First-principles data

r²SCAN run on Ti4IrAg (space group #123), (001) slab, top layer half a plane of Ag, then Ti finished: mean tensile surface stress (τ_11 + τ_22)/2 = 2.1 N/m
r²SCAN run on LaxY1−xScO3 (x = 0.5) (space group #62), random solid solution finished: ΔH_f = -3.83 eV/atom
r2SCAN with HSE06 band edges run on arsenopyrite-type RhP2 (space group #14), phosphorus vacancy, site 4e at 0.34 0.62 0.13 (remark: further charges may be stable) finished: zero-phonon energy for hole capture at a centre of charge 0 = 0.44 eV, structural relaxation energy after a defect of charge 0 captures a hole = 0.07 eV, luminescence peak if a centre of charge 0 captures a hole radiatively = 0.37 eV, emission FWHM at room temperature for hole capture in charge state 0 = 0.14 eV
r²SCAN run on CaPd2F11 (space group #140), (101) slab, top layer F, then F and F (remark: The work function lies outside the usual range, so it may be wrong) finished: work function φ = 9.21 eV
r²SCAN run on HfCo3B2 (space group #191), (10-11) slab, top layer Co, then B and, on the other side, top layer B, then HfCo2 finished: mean surface energy γ = 3.10 J m-2, mean direction-averaged surface stress (tensile positive) = 1.4 N/m
r²SCAN run on Mg2OSe (space group #59), (010) slab, top layer Mg2OSe, then Mg2OSe finished: calculated surface band gap = 1.63 eV
r2SCAN with HSE06 band edges run on ilmenite-type LiNbO3 (space group R-3), F on O's site, in the growth that favours it most finished: formation energy (charge +1, Fermi level at VBM) = -3.02 eV, formation energy (charge 0, Fermi level at VBM) = 1.05 eV, formation energy (charge -1, Fermi level at VBM) = 5.70 eV
r²SCAN run on ScFe6Ga6 (space group Immm), (011) surface, ending in 2 Fe over Ga finished: work function φ = 4.01 eV